{"compound": "non-crystalline Ga-Zn oxide of metal composition Ga:Zn = 1:5", "system": "Zn atom (bonded to 4 O at 1.91 to 2.06 Å) (the lower in coupling of 2 such), pristine structure from quench run 2", "method": "LAK on r2SCAN geometries", "remark": "such values missed their lab check; a learned potential made the glass", "⁶⁷Zn quadrupole coupling C_Q (eQV_zz/h) [MHz]": -25.4}
{"compound": "amorphous phase of In-Ga-Zn-O with 5:1:6 cation stoichiometry", "system": "Zn atom (bonded to 4 O at 1.88 to 2.04 Å), pristine structure from quench run 1", "method": "r2SCAN with semicore states", "remark": "such values missed their lab check; a learned potential made the glass; the sign means little, as η is near 1", "⁶⁷Zn quadrupole coupling C_Q (eQV_zz/h) [MHz]": -19.9}
{"compound": "non-crystalline In-Zn oxide of metal composition In:Zn = 1:3", "system": "Zn atom (bonded to 4 O; to 5 O without the defect; 2.33 Å from the defect) at interstitial H (charge -1; as a hydroxyl; nearest metals Zn at 2.2 Å, Zn at 2.3 Å, Zn at 2.4 Å, Zn at 2.6 Å and In at 2.8 Å)", "method": "LAK on r2SCAN geometries", "remark": "such values missed their lab check; a learned potential made the glass; it may ionize in a larger cell; metals trap two of the electrons, and in HSE06 such forms are almost never as stable as charge +1", "⁶⁷Zn quadrupole coupling C_Q (eQV_zz/h) [MHz]": 15.4}
{"compound": "non-crystalline InGaZnO4 formed by cooling at 3 kelvin per picosecond", "system": "Zn atom (bonded to 4 O; 3.65 Å from the defect) at an O vacancy holding one H (charge -1; as H on metal; the missing O was bonded to 2 Ga and 1 Zn; nearest metals Zn at 1.4 Å, Ga at 1.4 Å, Ga at 2.0 Å, Zn at 3.4 Å and Zn at 3.7 Å)", "method": "HSE06 on r2SCAN geometries", "remark": "such values missed their lab check; a learned potential made the glass; it may ionize in a larger cell; metals trap two of the electrons, and in HSE06 such forms are almost never as stable as charge +1", "⁶⁷Zn quadrupole coupling C_Q (eQV_zz/h) [MHz]": 28.1}
{"compound": "amorphous phase of In-Ga-Zn-O with 2:1:1 cation stoichiometry", "system": "Zn atom (bonded to 4 O; 3.86 Å from the defect) at interstitial H (charge -1; as H on metal; nearest metals Zn at 1.7 Å, Zn at 1.8 Å, In at 2.1 Å, In at 3.1 Å and In at 3.3 Å)", "method": "HSE06 on r2SCAN geometries", "remark": "such values missed their lab check; a learned potential made the glass; usually not the lowest form at this charge", "⁶⁷Zn quadrupole coupling C_Q (eQV_zz/h) [MHz]": 31.0}
{"compound": "amorphous phase of In-Ga-Zn-O with 1:1:4 cation stoichiometry", "system": "Zn atom (bonded to 4 O at 1.89 to 2.01 Å), pristine structure from quench run 1", "method": "r2SCAN with semicore states", "remark": "such values missed their lab check; a learned potential made the glass", "⁶⁷Zn quadrupole coupling C_Q (eQV_zz/h) [MHz]": 13.5}
{"compound": "amorphous phase of In-Ga-Zn-O with 4:2:3 cation stoichiometry", "system": "Zn atom (neighbours O at 1.95, 1.99, 2.01 and 2.19 Å; nearest metal Zn at 2.77 Å; 2.56 Å from the defect) at an O vacancy (charge +2; the missing O was bonded to 2 In, 1 Ga and 1 Zn; nearest metals Ga at 2.0 Å, In at 2.1 Å, In at 2.5 Å, Zn at 2.6 Å and Zn at 3.2 Å)", "method": "LAK on r2SCAN geometries", "remark": "such values missed their lab check; a learned potential made the glass", "⁶⁷Zn quadrupole coupling C_Q (eQV_zz/h) [MHz]": 33.3, "asymmetry ηQ of the quadrupole coupling tensor": 0.53}
{"compound": "non-crystalline In-Zn oxide of metal composition In:Zn = 1:5", "system": "Zn atom (bonded to 4 O; 3.19 Å from the defect) at an O vacancy (charge +2; the missing O was bonded to 4 Zn; nearest metals Zn at 2.0 Å, Zn at 2.4 Å, Zn at 2.4 Å, Zn at 2.5 Å and Zn at 3.2 Å)", "method": "HSE06 on r2SCAN geometries", "remark": "such values missed their lab check; a learned potential made the glass; includes a lasting rearrangement of the glass", "⁶⁷Zn quadrupole coupling C_Q (eQV_zz/h) [MHz]": -16.1}
{"compound": "amorphous phase of In-Ga-Zn-O with 1:3:2 cation stoichiometry", "system": "Zn atom (bonded to 5 O; to 6 O without the defect; 3.64 Å from the defect) at interstitial H (charge -1; as a hydroxyl; nearest metals Zn at 2.3 Å, Ga at 2.4 Å, Ga at 2.4 Å, In at 2.8 Å and In at 3.2 Å)", "method": "DFT-r2SCAN", "remark": "such values missed their lab check; a learned potential made the glass; metals trap two of the electrons, and in HSE06 such forms are almost never as stable as charge +1; includes a lasting rearrangement of the glass", "⁶⁷Zn quadrupole coupling C_Q (eQV_zz/h) [MHz]": 21.3, "asymmetry ηQ of the quadrupole coupling tensor": 0.11}
{"compound": "non-crystalline Ga-Zn oxide of metal composition Ga:Zn = 1:2", "system": "Zn atom (bonded to 5 O; 3.85 Å from the defect) at an O vacancy holding two H (charge +2; as one H on metal and a hydroxyl; the missing O was bonded to 1 Ga and 3 Zn; nearest metals Ga at 1.9 Å, Zn at 1.9 Å, Zn at 2.1 Å, Zn at 2.8 Å and Zn at 3.3 Å)", "method": "HSE06 on r2SCAN geometries", "remark": "such values missed their lab check; a learned potential made the glass", "⁶⁷Zn quadrupole coupling C_Q (eQV_zz/h) [MHz]": -24.6}
{"compound": "amorphous phase of In-Ga-Zn-O with 2:1:3 cation stoichiometry", "system": "Zn atom (bonded to 5 O; 3.28 Å from the defect) at an O vacancy holding one H (charge +1; as H on metal; the missing O was bonded to 1 In, 1 Ga and 2 Zn; nearest metals Ga at 1.8 Å, Zn at 2.0 Å, Zn at 2.4 Å, In at 2.6 Å and Zn at 3.5 Å)", "method": "DFT-r2SCAN", "remark": "such values missed their lab check; a learned potential made the glass", "⁶⁷Zn quadrupole coupling C_Q (eQV_zz/h) [MHz]": 30.0, "asymmetry ηQ of the quadrupole coupling tensor": 0.72}
{"compound": "amorphous phase of In-Ga-Zn-O with 1:3:6 cation stoichiometry", "system": "Zn atom (bonded to 5 O; 3.71 Å from the defect) at an O vacancy holding one H (charge -1; as H on metal; the missing O was bonded to 1 Ga and 2 Zn; nearest metals Ga at 1.5 Å, Zn at 1.7 Å, Zn at 1.8 Å, Zn at 2.7 Å and Ga at 3.3 Å)", "method": "HSE06 on r2SCAN geometries", "remark": "such values missed their lab check; a learned potential made the glass; metals trap two of the electrons, and in HSE06 such forms are almost never as stable as charge +1", "⁶⁷Zn quadrupole coupling C_Q (eQV_zz/h) [MHz]": -6.2}
{"compound": "amorphous phase of In-Ga-Zn-O with 2:1:2 cation stoichiometry", "system": "Zn atom (bonded to 3 O; to 4 O without the defect; 3.78 Å from the defect) at an O vacancy holding one H (charge -1; as H on metal; the missing O was bonded to 2 In and 2 Zn; nearest metals Zn at 2.0 Å, In at 2.1 Å, In at 2.3 Å, Zn at 2.4 Å and Ga at 2.7 Å)", "method": "LAK on r2SCAN geometries", "remark": "such values missed their lab check; a learned potential made the glass; it may ionize in a larger cell; metals trap two of the electrons, and in HSE06 such forms are almost never as stable as charge +1", "⁶⁷Zn quadrupole coupling C_Q (eQV_zz/h) [MHz]": -15.1}